Simulation summary

ZrMoC₂ [P6₃/mmc] / DFT-r2SCAN / volume: 11.5 Å³ per atom